formula, symmetry, case, theory, substitution energy [eV]
TiPdGe, P-62m, "Fe substituting for Pd, 1 in 9", GGA-PBEsol, 0.47